formula; system; functional; remark; result
α-cristobalite SiO2(101) surface with 4.9 single silanol groups per nm²; "C atom (in C4H12NO3Si; bonded to 3 H and Si) of the adsorbed product of the step O-SiMe2(NMe2)* + O3 → O-SiMe(NMe2)(CH2-OOOH)* (earlier: SiMe2(NMe2)2 binds at O-H and loses NMe2 as HNMe2), coverage 0.61 per nm²"; r2SCAN+rVV10; the product may have lower forms; "r(C-H) 1.09 Å; r(C-Si) 1.85 Å; vertical offset Δz from the highest non-H atom of the pre-adsorption surface 2.6 Å"
Si(100)-(2×1):H with H–Si–Si–H dimers; "C atom (in C10H24MoN3; bonded to 3 H and C; one of 6 alike) of the adsorbed product of the step Si-H* + Mo(NtBu)2(NMe2)2 → Si-Mo(NtBu)2(NMe2)* + HNMe2, coverage 0.85 per nm²"; r2SCAN+rVV10; the product may have lower forms; "r(C-H) 1.09 Å; interatomic distance between bonded C atoms 1.53 Å; vertical offset Δz from the highest non-H atom of the pre-adsorption surface 3.7 Å"
pristine RuAl (110) facet; "C atom (bonded to H and 2 C, and to Ru of the surface; one of 3 alike) of intact adsorbed pyridine, coverage 1.00 per nm²"; r2SCAN+rVV10; -; "r(C-H) 1.09 Å; minimum bond distance r_min(C–C) 1.43 Å; length of the longest carbon–carbon bond 1.46 Å; d(C–Ru_surf) 2.18 Å; vertical offset Δz from the highest non-H atom of the pre-adsorption surface 2.2 Å"
HfO2(-111) (monoclinic, hydroxylated, 2.3 terminal OH nm⁻² + 2.3 bridging OH nm⁻²); C atom (bonded to H and 2 N) of intact adsorbed imidazole, coverage 0.76 per nm²; r2SCAN+rVV10; -; "r(C-H) 1.08 Å; distance from C to its nearest bonded N neighbour 1.32 Å; longest C–N bond 1.34 Å; vertical offset Δz from the highest non-H atom of the pre-adsorption surface 1.2 Å"
hydroxylated α-Al2O3(0001) termination with 15.3 μ-OH/nm²; "C atom (in C5HF6O2, which has no bond to the surface; bonded to H and 2 C) of reacted hexafluoroacetylacetone (enol) (split into C5HF6O2 (with no bond to the surface) and H (on O)), coverage 0.73 per nm²"; r2SCAN+rVV10; other products may be lower; "r(C-H) 1.08 Å; minimum bond distance r_min(C–C) 1.39 Å; length of the longest carbon–carbon bond 1.41 Å; vertical offset Δz from the highest non-H atom of the pre-adsorption surface 3.7 Å"
Ru(0001)-(2×2) with 0.25 ML of O in hcp sites; "C atom (bonded to H, 2 C and Pt; one of 2 alike) of intact adsorbed Pt(MeCp)Me3, coverage 0.99 per nm²"; r2SCAN+rVV10; partly dissociated, with a bond stretched by over 18%; "r(C-H) 1.08 Å; minimum bond distance r_min(C–C) 1.40 Å; length of the longest carbon–carbon bond 1.45 Å; r(C-Pt) 2.34 Å; vertical offset Δz from the highest non-H atom of the pre-adsorption surface 2.9 Å"
pristine Ir(111); "C atom (bonded to 3 H and C; C-C 1.53 Å) of intact adsorbed AlEt3, coverage 0.98 per nm²"; r2SCAN+rVV10; partly dissociated, with a bond stretched by over 18%; "r(C-H) 1.09 Å; vertical offset Δz from the highest non-H atom of the pre-adsorption surface 3.7 Å"
bare W(110); "C atom (bonded to 2 H, C and Ru; one of 2 alike) of intact adsorbed tricarbonyl(2,3-dimethylbutadiene)ruthenium, coverage 0.88 per nm²"; r2SCAN+rVV10; at best metastable, as a reacted form is lower; "r(C-H) 1.08 Å; interatomic distance between bonded C atoms 1.42 Å; r(C-Ru) 2.22 Å; vertical offset Δz from the highest non-H atom of the pre-adsorption surface 3.8 Å"
distorted cubic TaN(100) without adsorbates; C atom (bonded to H and 2 C, and to Ta of the surface) of intact adsorbed hexafluoroacetylacetone (enol), coverage 0.65 per nm²; r2SCAN+rVV10; "the thin slab distorts; the surface is metastable, as it has a lower form"; "r(C-H) 1.08 Å; minimum bond distance r_min(C–C) 1.37 Å; length of the longest carbon–carbon bond 1.48 Å; d(C–Ta_surf) 2.82 Å; vertical offset Δz from the highest non-H atom of the pre-adsorption surface 1.9 Å"
gaseous (2,4-dimethylpentadienyl)(ethylcyclopentadienyl)ruthenium (Ru(EtCp)(dmpd)); "C atom (bonded to H, 2 C and Ru; C-C 1.43 Å, C-Ru 2.18 Å), isolated molecule"; r2SCAN+rVV10; -; r(C-H) 1.09 Å
bare Cu(111); "C atom (in CH3In; bonded to 3 H and In) of reacted InMe3 (split into CH3In (on Cu) and 2 × CH3 (on Cu)), coverage 1.14 per nm²"; r2SCAN+rVV10; other products may be lower; "r(C-H) 1.09 Å; r(C-In) 2.16 Å; vertical offset Δz from the highest non-H atom of the pre-adsorption surface 4.2 Å"